DFT results

reaction SiCH3* + H* → CH4* + Si* on Si-terminated C54-TiSi2(111) | harmonic transition-state theory on r2SCAN+rVV10//rev-vdW-DF2 (remark: the same calculation in rev-vdW-DF2 missed its lab check on barriers; the surface itself rearranges) | lg(k_rev/s⁻¹) at 300 °C, site-normalised, unit coverages -6.8
thermal ALD of RhAl on Al/Rh-terminated RhAl(110) from Rh(CH2CHCH2)(CO)2, then Al(CH3CH(CH2)CH3)3, doses: 10 Pa for 2 s then 100 Pa for 10 s, with 5 s purges | a mean-field microkinetic model on optB88-vdW//rev-vdW-DF2 (worse than guessing on published processes) (remark: this model missed its lab check; the model has no sink for the precursor's carbon, so any that stays limits growth; self-limited growth, with solid C favoured) | net Al gain per ALD cycle at a substrate temperature of 200 °C 1.8 atoms/nm² | net Rh gain per ALD cycle at a substrate temperature of 200 °C 1.8 atoms/nm²
C (No. 227), substitutional S impurity (SC), q = +2, n_def = 1 × 10²⁰ cm⁻³, no scattering by free carriers | r2SCAN + T-matrix and Boltzmann transport (remark: this method missed its lab check on dopants that give free carriers) | 300 K lattice thermal conductivity with phonon MFPs boundary-limited to 20 nm 65.9 W m⁻¹ K⁻¹ | 300 K lattice thermal conductivity with phonon MFPs boundary-limited to 100 nm 194 W m⁻¹ K⁻¹ | 300 K lattice thermal conductivity with phonon MFPs boundary-limited to 1000 nm 470 W m⁻¹ K⁻¹
W–O bond cleavage in WO2(OH)-OWO2OH (WO3 cluster model) by HF2⁻ and NH4⁺ in aqueous solution, extra explicit H2O: 3, etchant: 1 mol/L, preassociated, pathway: metal binds incoming ligand first | LC-ωPBE-D3(BJ)/SMD//B3LYP-D4 (remark: this method missed its lab check; includes the metal's uptake of water; the metal may hold too few waters; forms with a further bridge, which can be much lower, were left out) | Gibbs energy change ΔG for forming the prereaction complex from the separated reactants at 25 °C -41.2 kJ/mol | ΔG_TS1 relative to the sum of the isolated reactants (W–F bond making, T = 25 °C) -2.6 kJ/mol | relative free energy ΔG of IM1 at 25 °C (bond still intact, new ligand other than water at the metal centre, separated reactants taken as zero) -45.6 kJ/mol | ΔG(separated reactants → TS2) for W–F bond formation with transfer of H at 25 °C -32.9 kJ/mol | free energy of intermediate 2, with the bond unbroken and a new non-aqua ligand on the metal centre, relative to the isolated reactants at 25 °C -79.0 kJ/mol | Gibbs free energy of TS3 (W-O bond cleavage) relative to the separated reactants at 25 °C -30.5 kJ/mol